[r2SCAN meta-GGA] CuAu-ordered GaAlAs2 [P-4m2], (112) surface: valence band maximum below the vacuum level = 5.41 eV
[r2SCAN meta-GGA] zinc blende CdSe(110) slab: valence band maximum below the vacuum level = 5.96 eV [measured: CdSe (phase not stated): ionisation energy 6.62 eV (single crystal, (110) face, 1x1 surface)]
[r2SCAN meta-GGA] Cu2InBSe4(102) slab [I-42m]: valence band maximum below the vacuum level = 5.15 eV
[r2SCAN meta-GGA] ZrOSe(110) slab [P2_13]: valence band maximum below the vacuum level = 6.42 eV